First-principles data

4H-silicon carbide, Ge_Si–Hᵢ pair, 4H polytype, charge 0, spin 1/2, on the quasi-cubic site of Si, about Cs symmetry, nucleus: Si with 4 C at 1.89 to 1.91 Å and 1 H at 1.93 Å, 1.93 Å from the atom with the most spin
functional: PBEsol on HSE06 geometries
remark: this charge is never the stable one
spin density integrated over the atom's Voronoi cell: 0.019 electrons

coincidence interface of tetragonal WSi2(110) with Ta-terminated WC-type TaN(0001), commensurate 4:9 interface supercell, rotated 0.2°, TaN strained 3.1%/2.3%
functional: RPBE
remark: not checked against measurements; an idealized interface
W_sep, cleavage plane in WSi₂ behind its interfacial layer: 3.51 J m⁻²